First-principles data

Task: estimate the r²SCAN result for Ti3Nb3GeSi2 in P-62m.
Answer: bulk modulus B 174 GPa